## 2H-AlN, Al on the N site (Al<sub>N</sub>), M<sub>tot</sub> = 0 μ_B at q = +4, M<sub>tot</sub> = 1 μ_B at q = +3
HISS results
remark: the same atoms are lower as another defect; one charge is never the lowest (negative U); an unsure charge correction; one vibration describes it poorly; such values missed their lab check
Huang–Rhys factor in charge state +4, starting from the geometry of charge state +3: 44
effective harmonic phonon energy of the q = +4 potential energy curve in the +4/+3 configuration coordinate diagram: 33 meV
Huang–Rhys factor in charge state +3, starting from the geometry of charge state +4: 45
effective harmonic phonon energy of the q = +3 potential energy curve in the +4/+3 configuration coordinate diagram: 24 meV
luminescence band width at 0 K for capture of an electron by the defect with charge +4: 0.43 eV
emission FWHM at 0 K for hole capture in charge state +3: 0.45 eV

## InGaZnO4 (space group P2/m), N on O's site next to a vacancy of Zn, with its cations ordered, on the O site with 2 Ga + 2 Zn neighbours at a mean 2.03 Å, net spin 0 μB at charge -1 and 1 μB at charge -2, in a metastable form at charge -1
r²SCAN + one-dimensional multiphonon theory with HSE06 coupling results
remark: one charge is never the lowest (negative U); a lower electronic state was found; such values missed their lab check badly, and real capture can be far faster
electron capture cross section by direct multiphonon emission at room temperature for the defect in charge state -1: 1.3e-22 cm²

## Al-substituted rutile TiO<sub>2</sub> (8-f.u. supercell, 2 Al_Ti, 1 oxygen vacancy), lowest arrangement found, (101) film strained 50% of the way to the lattice of SnO2, space group P1
r²SCAN+rVV10 results
remark: not checked against measurements; the film keeps a shear from its dopants' order
in-plane epitaxial strain applied through basal lattice constant a (positive for tension): 2.35 %
in-plane strain ε<sub>c</sub> imposed through lattice constant c (tensile > 0): 4.19 %

## tetragonal P42/nmc ZrO<sub>2</sub> with Y and Mo substituting 6.25% and 3.12% of the cations, respectively, fully relaxed Zr<sub>29</sub>Y<sub>2</sub>MoO<sub>64</sub> supercell, one special quasi-random structure
r²SCAN+rVV10 results
remark: not checked against measurements
arithmetic mean of the Voigt and Reuss bulk moduli: 183 GPa
G<sub>VRH</sub>: 66 GPa